Simulation summary

Crystal  Space group  Case  Functional  Result  experimental value
rhombohedral Cd2BiSbO6  R-3, no. 148  -  SevenNet-0 (machine-learned potential)  minimum optical phonon frequency ω_min at the Γ point (imaginary modes negative) 67.13 cm⁻¹  -
HfTi4Mn  C2/m  -3.6% biaxial strain in the (001) plane  DFT (r2SCAN)  minimum optical phonon frequency ω_min at the Γ point (imaginary modes negative) 107.0 cm⁻¹  -
ZrTiSi  P4/nmm  -  PET-OMat-S (machine-learned potential)  minimum optical phonon frequency ω_min at the Γ point (imaginary modes negative) 131.0 cm⁻¹  -
tetragonal barium chromium nickel arsenide (BaCrNiAs2)  I-4m2, no. 119  P = 4 GPa  SevenNet-l3i5 (machine-learned potential)  minimum optical phonon frequency ω_min at the Γ point (imaginary modes negative) 77.70 cm⁻¹  -
NiAlGe  F-43m  +2.4% uniaxial strain along [110], other dimensions held  DFT (r2SCAN)  minimum optical phonon frequency ω_min at the Γ point (imaginary modes negative) 194.6 cm⁻¹  -
orthorhombic NH4I  Imm2, no. 44  in the unit cell of NH4At  r2SCAN+D3(BJ)-ATM  minimum optical phonon frequency ω_min at the Γ point (imaginary modes negative) -111.6 cm⁻¹; mean high-frequency relative permittivity 2.728; orientationally averaged refractive index in the long-wavelength limit 1.652  unstrained NH4I (Fm-3m): refractive index 1.703 (at 589 nm, 293 K)
SnGeSi6  Pmm2  at 1 GPa  PET-OMAD-S (machine-learned potential)  minimum optical phonon frequency ω_min at the Γ point (imaginary modes negative) 60.83 cm⁻¹  -
LiSrP  P-6m2  -2.4% biaxial strain in the (11-20) plane  SG4  minimum optical phonon frequency ω_min at the Γ point (imaginary modes negative) 147.1 cm⁻¹  -